First-principles data

At the harmonic transition-state theory on RPBE//rev-vdW-DF2 level, the reaction SiH4* + Cl* → SiH3* + HCl* on Si-terminated TaSi2(10-12) precovered with 9.2 Cl per nm² (supercell area of 1.53 nm²) (remark: the surface itself rearranges; an adsorbed state may be short-lived; the layer rearranges into a higher form than its reference, and a lower one may exist; the layer has a lower arrangement that the search missed; the barrier may be too high, as the path starts above the reactants' lowest state; may include a further rebuilding of the surface; the layer is metastable; only an estimate, as no saddle converged) shows a log10 of the forward reaction rate per site in s⁻¹ at unit coverages and 200 °C of -32.5, a log10 of the forward reaction rate per site in s⁻¹ at unit coverages and 300 °C of -25.1 and a log10 of the forward reaction rate per site in s⁻¹ at unit coverages and 400 °C of -19.9.
According to harmonic transition-state theory on RPBE//rev-vdW-DF2, the dissociation of adsorbed Al(CH3)2Cl into adsorbed Al(CH3)2 and Cl on the Br-covered, Al-terminated Al3Ti(110) surface (8.6 Br nm⁻²) (supercell area of 1.4 nm²) (remark: the surface itself rearranges; the layer rearranges into a lower form than its reference; the layer has a lower arrangement that the search missed; counts from the reactant's rearranged layer; the top may be too high, as its layer is in a higher form than the reactant's; may include a further rebuilding of the surface; may be too fast, as any rise to the separated fragments isn't counted; the reactant is unbound in this method, so this means little) has a log₁₀ of the forward rate constant k_f (s⁻¹) at 200 °C of -8.0, a log₁₀ of the forward rate constant k_f (s⁻¹) at 300 °C of -4.6 and a log₁₀ of the forward rate constant k_f (s⁻¹) at 400 °C of -2.3.
At the harmonic transition-state theory on r2SCAN+rVV10//rev-vdW-DF2 level, the reaction Al(CH3)2ClI* → Al(CH3)ClI* + CH3* on Al/Cu-terminated η2-CuAl(001) (axes b < c < a) (remark: the same calculation in rev-vdW-DF2 missed its lab check on barriers) shows a log₁₀ of the forward rate constant k_f (s⁻¹) at 200 °C of 2.4, a log₁₀ of the forward rate constant k_f (s⁻¹) at 300 °C of 4.1, a log₁₀ of the forward rate constant k_f (s⁻¹) at 400 °C of 5.3 and a log10 k_b (s⁻¹ per site, unit coverages) at 300 °C of -1.0.
At the harmonic transition-state theory on optB88-vdW//rev-vdW-DF2 level, splitting of chemisorbed AlClF2 into adsorbed AlClF and a fluorine adatom on Al-terminated Ni2Al3(10-11) (remark: the same calculation in rev-vdW-DF2 missed its lab check on barriers) shows a log₁₀ of the forward rate constant k_f (s⁻¹) at 200 °C of 7.5, a log₁₀ of the forward rate constant k_f (s⁻¹) at 300 °C of 8.5, a log₁₀ of the forward rate constant k_f (s⁻¹) at 400 °C of 9.2, a log10 k_b (s⁻¹ per site, unit coverages) at 300 °C of 11.2 and a log₁₀ of the surface reaction probability per collision from the gas phase at 300 °C of 0.0.
At the harmonic transition-state theory on optB88-vdW//rev-vdW-DF2 level, the elementary step Rh(hfac)(CO)2* → Rh(hfac)(CO)* + CO* on O-precovered Rh(211) (5.6 O/nm²) (1.78 nm² cell, hfac: hexafluoroacetylacetonate) (remark: the same calculation in rev-vdW-DF2 missed its lab check on clean surfaces' barriers; may be too fast, as any rise to the separated fragments isn't counted) shows a log₁₀ of the forward rate constant k_f (s⁻¹) at 200 °C of 10.9, a log₁₀ of the forward rate constant k_f (s⁻¹) at 300 °C of 11.3, a log₁₀ of the forward rate constant k_f (s⁻¹) at 400 °C of 11.5 and a log10 of the probability of reaction per impinging gas molecule at 300 °C, provided the layer does not block it of 0.0.
According to harmonic transition-state theory on optB88-vdW//rev-vdW-DF2, the reaction RuCp2* → Ru(Cp)* + (Cp)* on Al-terminated RuAl(100) precovered with 22.3 Ru per nm² (supercell area of 1.61 nm²) (remark: the same calculation in rev-vdW-DF2 missed its lab check on clean surfaces' barriers; an adsorbate's ring lies on the surface, and has nearly left its metal; it may split as it lands; the program warned about an electronic state; the search may have missed a lower arrangement of the layer; may be too fast, as any rise to the separated fragments isn't counted) has a log₁₀ of the forward rate constant k_f (s⁻¹) at 200 °C of 12.0, a log₁₀ of the forward rate constant k_f (s⁻¹) at 300 °C of 12.1 and a log₁₀ of the forward rate constant k_f (s⁻¹) at 400 °C of 12.2.
At the harmonic transition-state theory on r2SCAN+rVV10//rev-vdW-DF2 level, the reaction AlH2(EtCp)* → AlH(EtCp)* + H* on Al-terminated NiAl(100) (remark: the same calculation in rev-vdW-DF2 missed its lab check on barriers; an adsorbate's ring lies on the surface, and has nearly left its metal) shows a log₁₀ of the forward rate constant k_f (s⁻¹) at 200 °C of 6.2, a log₁₀ of the forward rate constant k_f (s⁻¹) at 300 °C of 7.5, a log₁₀ of the forward rate constant k_f (s⁻¹) at 400 °C of 8.4 and a log10 k_b (s⁻¹ per site, unit coverages) at 300 °C of 6.9.
According to harmonic transition-state theory on optB88-vdW//rev-vdW-DF2, the reaction Al(CH3CH(CH2)CH3)2(dmap)* → Al(CH3CH(CH2)CH3)(dmap)* + CH3CH(CH2)CH3* on Al/Cu-terminated θ-CuAl2(101) (dmap: 1-dimethylamino-2-propoxide) (remark: the same calculation in rev-vdW-DF2 missed its lab check on barriers) has a log₁₀ of the forward rate constant k_f (s⁻¹) at 200 °C of 2.2, a log₁₀ of the forward rate constant k_f (s⁻¹) at 300 °C of 3.9, a log₁₀ of the forward rate constant k_f (s⁻¹) at 400 °C of 5.2, a log10 k_b (s⁻¹ per site, unit coverages) at 300 °C of 0.7 and a log₁₀ of the surface reaction probability per collision from the gas phase at 300 °C of 0.0.
At the harmonic transition-state theory on RPBE//rev-vdW-DF2 level, the reaction Mo(CH2CHCH2)Cp(CO)2* + O* → Mo(CH2CHCH2)Cp(CO)* + CO2* on Mo(110) precovered with 9.1 O per nm² (supercell area of 1.75 nm²) (remark: the barrier may be too high, as the path starts above the reactants' lowest state; a lower path, on which other bonds change too, may exist; no saddle, and the path may rise further; may be too fast, as any rise to the separated fragments isn't counted) shows a log10 of the forward reaction rate per site in s⁻¹ at unit coverages and 200 °C of -4.8, a log10 of the forward reaction rate per site in s⁻¹ at unit coverages and 300 °C of -1.6 and a log10 of the forward reaction rate per site in s⁻¹ at unit coverages and 400 °C of 0.6.
According to harmonic transition-state theory on r2SCAN+rVV10//rev-vdW-DF2, the reaction Si3H8* → SiH3SiH2* + SiH3* on Si-terminated CoSi2(111) precovered with 0.7 iPr-dad per nm² (1.49 nm² cell, iPr-dad: 1,4-diisopropyl-1,4-diazabutadiene) (remark: the same calculation in rev-vdW-DF2 missed its lab check on clean surfaces' barriers) has a log₁₀ of the forward rate constant k_f (s⁻¹) at 200 °C of 3.7, a log₁₀ of the forward rate constant k_f (s⁻¹) at 300 °C of 5.1, a log₁₀ of the forward rate constant k_f (s⁻¹) at 400 °C of 6.1, a log10 k_b (s⁻¹ per site, unit coverages) at 300 °C of -10.6 and a log10 of the probability of reaction per impinging gas molecule at 300 °C, provided the layer does not block it of -6.2.
According to harmonic transition-state theory on optB88-vdW//rev-vdW-DF2, Co(CO)3(NO)* → Co(CO)3* + NO* on CH3-precovered (4.4 nm⁻²) Al/Co-terminated CoAl(110) (supercell area of 0.91 nm²) (remark: the same calculation in rev-vdW-DF2 missed its lab check on clean surfaces' barriers; the layer rearranges into a higher form than its reference, and a lower one may exist; the barrier may be too high, as the path starts above the reactants' lowest state; the saddle has no imaginary mode on a rigid slab; may be too fast, as any rise to the separated fragments isn't counted) has a log₁₀ of the forward rate constant k_f (s⁻¹) at 200 °C of 5.3, a log₁₀ of the forward rate constant k_f (s⁻¹) at 300 °C of 6.6 and a log₁₀ of the forward rate constant k_f (s⁻¹) at 400 °C of 7.6.
According to harmonic transition-state theory on r2SCAN+rVV10//rev-vdW-DF2, the dissociation of adsorbed Si3H8 into adsorbed SiH3SiHSiH3 and H on the Cl-covered, Si-terminated NiSi2(111) surface (8.7 Cl nm⁻²) (supercell area of 1.15 nm²) (remark: the same calculation in rev-vdW-DF2 missed its lab check on clean surfaces' barriers; the surface itself rearranges) has a log₁₀ of the forward rate constant k_f (s⁻¹) at 200 °C of -7.4, a log₁₀ of the forward rate constant k_f (s⁻¹) at 300 °C of -4.1, a log₁₀ of the forward rate constant k_f (s⁻¹) at 400 °C of -1.7, a log10 k_b (s⁻¹ per site, unit coverages) at 300 °C of 5.7 and a log10 of the probability of reaction per impinging gas molecule at 300 °C, provided the layer does not block it of -17.4.
At the harmonic transition-state theory on rev-vdW-DF2 level, the reaction Si2H6* → SiH3SiH2* + H* on Si-terminated PtSi(011) (axes b < a < c) precovered with 3.8 CH2CHCH2 per nm² (supercell area of 1.58 nm²) (remark: this method missed its lab check on clean surfaces' barriers; the saddle has no imaginary mode on a rigid slab; the barrier may be too low, as DFT didn't follow the whole path) shows a log₁₀ of the forward rate constant k_f (s⁻¹) at 200 °C of 4.9, a log₁₀ of the forward rate constant k_f (s⁻¹) at 300 °C of 5.9, a log₁₀ of the forward rate constant k_f (s⁻¹) at 400 °C of 6.6, a log10 k_b (s⁻¹ per site, unit coverages) at 300 °C of 2.2 and a log10 of the probability of reaction per impinging gas molecule at 300 °C, provided the layer does not block it of -6.2.
At the harmonic transition-state theory on r2SCAN+rVV10//rev-vdW-DF2 level, the reaction Ru(Me-amd)2(CO)2* → Ru(Me-amd)(CO)2* + Me-amd* on Ru(10-15) precovered with 11.8 H per nm² (1.69 nm² cell, Me-amd: N,N'-dimethylacetamidinate) (remark: the same calculation in rev-vdW-DF2 missed its lab check on clean surfaces' barriers; an adsorbed state may be short-lived; the barrier may be far too high, as the path may not begin at the reactant's lowest pose; the saddle has no imaginary mode on a rigid slab; may be too fast, as any rise to the separated fragments isn't counted) shows a log₁₀ of the forward rate constant k_f (s⁻¹) at 200 °C of 6.4, a log₁₀ of the forward rate constant k_f (s⁻¹) at 300 °C of 7.6 and a log₁₀ of the forward rate constant k_f (s⁻¹) at 400 °C of 8.5.
At the harmonic transition-state theory on rev-vdW-DF2 level, splitting of chemisorbed MoO2Br into adsorbed MoO2 and a bromine adatom on Si-terminated Mo5Si3(110) (remark: this method missed its lab check on barriers; no saddle, and the path may rise further) shows a log₁₀ of the forward rate constant k_f (s⁻¹) at 200 °C of 8.8, a log₁₀ of the forward rate constant k_f (s⁻¹) at 300 °C of 9.6, a log₁₀ of the forward rate constant k_f (s⁻¹) at 400 °C of 10.1 and a log10 k_b (s⁻¹ per site, unit coverages) at 300 °C of 8.9.
According to harmonic transition-state theory on rev-vdW-DF2, the reaction ScCp3* → Sc(cyclo[CCHCHCHCH])Cp2* + H* on Al/Sc-terminated Al3Sc(111) precovered with 2.5 CH3CH(CH2)CH3 per nm² (2.03 nm² cell) (remark: this method missed its lab check on clean surfaces' barriers; may be too fast, as any rise to the separated fragments isn't counted) has a log₁₀ of the forward rate constant k_f (s⁻¹) at 200 °C of 8.6, a log₁₀ of the forward rate constant k_f (s⁻¹) at 300 °C of 9.2 and a log₁₀ of the forward rate constant k_f (s⁻¹) at 400 °C of 9.7.
According to harmonic transition-state theory on RPBE//rev-vdW-DF2, the surface reaction Zn(C2H5)2(ads) → Zn(C2H5)(ads) + C2H5(ads) on Ir(111) at an initial C2H5 coverage of 4.8 nm⁻² (supercell area of 1.03 nm²) (remark: it may split as it lands; may be too fast, as any rise to the separated fragments isn't counted; the reactant is unbound in this method, so this means little) has a log₁₀ of the forward rate constant k_f (s⁻¹) at 200 °C of 10.7, a log₁₀ of the forward rate constant k_f (s⁻¹) at 300 °C of 10.9 and a log₁₀ of the forward rate constant k_f (s⁻¹) at 400 °C of 11.2.
According to harmonic transition-state theory on r2SCAN+rVV10//rev-vdW-DF2, the reaction Mo((CH3)3CN)2(N(CH3)2)2* → Mo(CH3C(CH2)(CH3)N)((CH3)3CN)(N(CH3)2)2* + H* on Si-terminated tetragonal MoSi2(112) precovered with 19.4 Mo per nm² (1.65 nm² cell) (remark: the same calculation in rev-vdW-DF2 missed its lab check on clean surfaces' barriers; an adsorbed state may be short-lived; may be too fast, as any rise to the separated fragments isn't counted) has a log₁₀ of the forward rate constant k_f (s⁻¹) at 200 °C of 8.0, a log₁₀ of the forward rate constant k_f (s⁻¹) at 300 °C of 8.9 and a log₁₀ of the forward rate constant k_f (s⁻¹) at 400 °C of 9.6.
At the harmonic transition-state theory on r2SCAN+rVV10//rev-vdW-DF2 level, RhCl3* scission to RhCl2* + Cl* on Si-terminated RhSi (011) (MnP structure type, axis convention b < a < c) precovered by 20.2 Rh nm⁻² (supercell area of 1.58 nm²) (remark: the same calculation in rev-vdW-DF2 missed its lab check on clean surfaces' barriers; an adsorbed state may be short-lived; it may split as it lands; the saddle is mainly another motion than the bond's breaking; may be too fast, as any rise to the separated fragments isn't counted) shows a log₁₀ of the forward rate constant k_f (s⁻¹) at 200 °C of 10.3, a log₁₀ of the forward rate constant k_f (s⁻¹) at 300 °C of 10.7 and a log₁₀ of the forward rate constant k_f (s⁻¹) at 400 °C of 11.0.
According to harmonic transition-state theory on rev-vdW-DF2, the dissociation of adsorbed WO2Cl2 into adsorbed WO2Cl and Cl on O-covered, Si-terminated tetragonal WSi2(112) (12.9 O nm⁻²) (supercell area of 1.24 nm²) (remark: this method missed its lab check on clean surfaces' barriers; the surface itself rearranges; an adsorbed state may be short-lived; it may split as it lands; may include a further rebuilding of the surface) has a log₁₀ of the forward rate constant k_f (s⁻¹) at 200 °C of 0.3, a log₁₀ of the forward rate constant k_f (s⁻¹) at 300 °C of 2.4 and a log₁₀ of the forward rate constant k_f (s⁻¹) at 400 °C of 3.8.
At the harmonic transition-state theory on rev-vdW-DF2 level, the reaction Hf(N(CH3)2)4* → Hf(CH3NCH2)(N(CH3)2)3* + H* on Si-terminated HfSi(210) (axes b < c < a) (remark: this method missed its lab check on barriers) shows a log₁₀ of the forward rate constant k_f (s⁻¹) at 200 °C of 5.5, a log₁₀ of the forward rate constant k_f (s⁻¹) at 300 °C of 6.8, a log₁₀ of the forward rate constant k_f (s⁻¹) at 400 °C of 7.8, a log10 k_b (s⁻¹ per site, unit coverages) at 300 °C of 4.1 and a log₁₀ of the surface reaction probability per collision from the gas phase at 300 °C of 0.0.
At the harmonic transition-state theory on RPBE//rev-vdW-DF2 level, the reaction NiCp(NO)* + H* → Ni(NO)* + CpH* on Ni-terminated δ-Ni2Si(100) (axes b < a < c) (remark: an adsorbate's ring lies on the surface, and has nearly left its metal; the saddle is only one stage's, and another may be higher; DFT didn't follow the whole path) shows a log10 of the forward reaction rate per site in s⁻¹ at unit coverages and 200 °C of 6.2, a log10 of the forward reaction rate per site in s⁻¹ at unit coverages and 300 °C of 7.4 and a log10 of the forward reaction rate per site in s⁻¹ at unit coverages and 400 °C of 8.1.
According to harmonic transition-state theory on optB88-vdW//rev-vdW-DF2, CHCHCH(ads) → C2H2(ads) + CH(ads) on NiSi(010) (Ni–Si termination, axis order b < a < c) (remark: the same calculation in rev-vdW-DF2 missed its lab check on barriers; the barrier may be too low, as DFT didn't follow the whole path) has a log₁₀ of the forward rate constant k_f (s⁻¹) at 200 °C of 3.5, a log₁₀ of the forward rate constant k_f (s⁻¹) at 300 °C of 5.2, a log₁₀ of the forward rate constant k_f (s⁻¹) at 400 °C of 6.4 and a log10 k_b (s⁻¹ per site, unit coverages) at 300 °C of 3.2.
According to harmonic transition-state theory on RPBE//rev-vdW-DF2, the reaction HfCp2* + H* → Hf(Cp)* + CpH* on Hf/N-terminated HfN(100) (remark: only an estimate, as no saddle converged) has a log10 of the forward reaction rate per site in s⁻¹ at unit coverages and 200 °C of -15.1, a log10 of the forward reaction rate per site in s⁻¹ at unit coverages and 300 °C of -10.1, a log10 of the forward reaction rate per site in s⁻¹ at unit coverages and 400 °C of -6.6 and a log10 k_b (s⁻¹ per site, unit coverages) at 300 °C of -4.8.
At the harmonic transition-state theory on RPBE//rev-vdW-DF2 level, the reaction SiHF* → SiH* + F* on Si/Ti-terminated Ti5Si3(0001) (remark: the program warned about an electronic state; the barrier may be too low, as DFT didn't follow the whole path) shows a log₁₀ of the forward rate constant k_f (s⁻¹) at 200 °C of 11.6, a log₁₀ of the forward rate constant k_f (s⁻¹) at 300 °C of 11.9, a log₁₀ of the forward rate constant k_f (s⁻¹) at 400 °C of 12.1 and a log10 k_b (s⁻¹ per site, unit coverages) at 300 °C of 5.0.
At the harmonic transition-state theory on RPBE//rev-vdW-DF2 level, the reaction CH3OH* → CH2OH* + H* on Sc/Si-terminated ScSi(010) (axes c < a < b) shows a log₁₀ of the forward rate constant k_f (s⁻¹) at 200 °C of -0.9, a log₁₀ of the forward rate constant k_f (s⁻¹) at 300 °C of 1.3, a log₁₀ of the forward rate constant k_f (s⁻¹) at 400 °C of 2.8, a log10 k_b (s⁻¹ per site, unit coverages) at 300 °C of 1.2 and a log₁₀ of the surface reaction probability per collision from the gas phase at 300 °C of -10.8.
At the harmonic transition-state theory on optB88-vdW//rev-vdW-DF2 level, the reaction Si2H6* → SiH3SiH2* + H* on Co/Si-terminated CoSi(100) precovered with 3.4 CO per nm² (1.17 nm² cell) (remark: the same calculation in rev-vdW-DF2 missed its lab check on clean surfaces' barriers; it may split as it lands; no saddle was found on the path) shows a log₁₀ of the forward rate constant k_f (s⁻¹) at 200 °C of 12.7, a log₁₀ of the forward rate constant k_f (s⁻¹) at 300 °C of 12.8 and a log₁₀ of the forward rate constant k_f (s⁻¹) at 400 °C of 12.8.
According to harmonic transition-state theory on RPBE//rev-vdW-DF2, the reaction Ti(CH3)2Cp2* → Ti(cyclo[CCHCHCHCH])(CH3)2(Cp)* + H* on Si-terminated C54-TiSi2(111) precovered with 5.5 I per nm² (supercell area of 1.82 nm²) (remark: the surface itself rearranges; the layer rearranges into a higher form than its reference, and a lower one may exist; may be too fast, as any rise to the separated fragments isn't counted; the reactant is unbound in this method, so this means little) has a log₁₀ of the forward rate constant k_f (s⁻¹) at 200 °C of -17.5, a log₁₀ of the forward rate constant k_f (s⁻¹) at 300 °C of -12.3 and a log₁₀ of the forward rate constant k_f (s⁻¹) at 400 °C of -8.7.
According to harmonic transition-state theory on r2SCAN+rVV10//rev-vdW-DF2, the reaction Al(N(CH3)2)(EtCp)* → Al(N(CH3)2)* + (EtCp)* on Al/Ir-terminated IrAl(110) (remark: the same calculation in rev-vdW-DF2 missed its lab check on barriers; an adsorbate's ring lies on the surface, and has nearly left its metal) has a log₁₀ of the forward rate constant k_f (s⁻¹) at 200 °C of 8.3, a log₁₀ of the forward rate constant k_f (s⁻¹) at 300 °C of 9.2 and a log₁₀ of the forward rate constant k_f (s⁻¹) at 400 °C of 9.9.
According to harmonic transition-state theory on rev-vdW-DF2, the reaction CoO(EtCp)* → CoO* + (EtCp)* on Co(0001) (remark: this method missed its lab check on barriers; the saddle has no imaginary mode on a rigid slab; the barrier may be far too high, as the path may not begin at the reactant's lowest pose) has a log₁₀ of the forward rate constant k_f (s⁻¹) at 200 °C of 4.0, a log₁₀ of the forward rate constant k_f (s⁻¹) at 300 °C of 5.5, a log₁₀ of the forward rate constant k_f (s⁻¹) at 400 °C of 6.5 and a log10 k_b (s⁻¹ per site, unit coverages) at 300 °C of 9.0.